gaseous BMe2(acac), name: (acetylacetonato)dimethylborane / ωB97X-D3(BJ) / shortest B-C distance (center to ligand) 1.595 Å / longest B-C distance (center to ligand) 1.606 Å / B-O distance (center to ligand) 1.561 Å / C-B-C angle 118 degrees / C-B-O angle 108 degrees / O-B-O angle 105 degrees
gaseous BMe2(dmae)⁺, doublet, in loosely held pieces, cation of: (2-dimethylaminoethoxy)dimethylborane / ωB97X-D3(BJ) / shortest B-C distance 1.548 Å / B-O distance 1.339 Å / B-N distance 1.576 Å
gaseous BMe2(CH2SiMe3)⁺, doublet, cation of: dimethyl(trimethylsilylmethyl)borane / ωB97X-D3(BJ) / shortest B-C distance (center to ligand) 1.548 Å / longest B-C distance (center to ligand) 1.594 Å / smallest C-B-C angle 106 degrees / largest C-B-C angle 129 degrees
gaseous BCpMe2⁺, doublet, cation of: (cyclopentadienyl)dimethylborane / ωB97X-D3(BJ) / shortest B-C distance (center to ligand) 1.554 Å / longest B-C distance (center to ligand) 3.573 Å / C-B-C angle 125 degrees / smallest C-B-Cp angle 109 degrees / largest C-B-Cp angle 122 degrees